Simulation summary

formula	space group	case	method	remark	result
Fe7 Ga1	Fm-3m	-	PET-OMat-S (machine-learned potential)	without LO-TO splitting	top zone-centre optical mode 302 cm^-1
Cs1 Na1 O4 Os1	I-4	-1% biaxial strain in the (100) plane	PBEsol	-	E<sub>strained</sub> − E<sub>unstrained</sub> 0.442 meV per atom; mean in-plane normal stress in the tension-positive convention -0.313 GPa
LiCa4Al3N6	Im-3m	-	PBEsol	-	ν<sub>VRH</sub> 0.271; v<sub>L</sub> (polycrystal) 6.800 km s⁻¹; speed of sound (shear waves, polycrystal) 3.811 km s⁻¹; Debye temperature from elastic constants 506.0 K
TiIn3	I4/mmm	-	optB88-vdW	-	electronic DOS in a window of about ±0.2 eV centered on the Fermi energy 0.576 states/eV per atom; average electron speed at the Fermi level 4.114 10⁵ m/s